Calculated properties

crystal  symmetry  functional  formation energy [eV atom⁻¹]
Y$_{3}$Co$_{2}$B$_{2}$N$_{3}$  I4/mmm  r2SCAN  -1.31
Y$_{2}$Ni  C2/m  r2SCAN  -0.26
CaY$_{2}$O$_{4}$  Pnma  r2SCAN  -3.62
BaIr$_{12}$B$_{6}$  R$\bar{3}$m  r2SCAN  -0.26
Y$_{4}$TeSe$_{5}$  C2/m  r2SCAN+rVV10  -2.01
Ru2Sn13  P-1  r2SCAN  0.09
Heusler Ru$_{2}$TiAl  -  r2SCAN  -0.83
La$_{3}$Ta$_{2}$O$_{2}$N$_{5}$  I4/mmm  r2SCAN  -2.15
FePt$_{4}$Zn$_{3}$  Pmma  r2SCAN  -0.53
Ni3O2(BO3)  P2/m  r2SCAN+U  -1.61
Cs$_{3}$Ag$_{2}$F$_{9}$  P$\bar{3}$m1  r2SCAN  -2.05
Zr10RhSb5  I422  r2SCAN  -0.78
Mg4Ag3Zn  R-3m  r2SCAN  -0.18
Ca$_{3}$Ni$_{2}$Si$_{4}$  C2/m  r2SCAN  -0.56
CsKTlBi  F$\bar{4}$3m  r2SCAN+rVV10  -0.38
CrMnFeGa  F$\bar{4}$3m  r2SCAN  -0.04
Ni$_{3}$CoSe$_{8}$  C2/m  r2SCAN+rVV10  -0.35
Nb3WSe2S6  Imm2  r2SCAN+rVV10  -1.07
In6GaSn2  C2/m  r2SCAN  0.07
LiFe2I2Br6  P-1  r2SCAN+U+rVV10  -0.65
Sr2Au7Sb  P-4m2  r2SCAN  -0.51
C$_{24}$H$_{16}$CuF$_{6}$O$_{4}$  P$\bar{1}$  r2SCAN+rVV10  -0.42
K3O7P2Rb  C2221, no. 20  r2SCAN  -2.44
SrPb2Sn3Te6  C2/m  r2SCAN+rVV10  -0.62